Simulation summary

Calculations on ScCuMnGe2 in I-4m2 with r2SCAN meta-GGA yield a net magnetic moment μ of 0.71 Bohr magnetons per atom.